Calculated properties

Q: What does r²SCAN give for an O atom (bonded to 2 Ga and 2 Zn; 2.81 Å from the defect) at an O vacancy holding one H (charge -1; as H on metal; the missing O was bonded to 2 Ga and 1 Zn; nearest metals Ga at 1.9 Å, Zn at 2.1 Å, Ga at 2.7 Å, Ga at 3.1 Å and Zn at 3.4 Å) in InGaZnO$_{4}$ in the amorphous state (remark: not checked against measurements; a learned potential made the glass; it may ionize in a larger cell; metals trap two of the electrons, and in HSE06 such forms are almost never as stable as charge +1; without the cell's charged background, about 0.2 eV higher per unit of positive charge; with the core hole its sign may differ)?
A: The O 1s binding energy shift without final-state effects, relative to the O average in the defect-free film is 0.57 eV and the initial-state O 1s core-level binding energy shift relative to the same atom in the defect-free structure is -0.02 eV.

Q: What does r²SCAN+rVV10 give for InMe3 adsorbed on α-cristobalite SiO2(101) with 4.9 Si-CH3 per nm² (molecular adsorption, coverage 0.61 nm⁻²) (remark: not checked against measurements)?
A: The adsorption energy E$_{ads}$ (negative = exothermic) is -0.50 eV.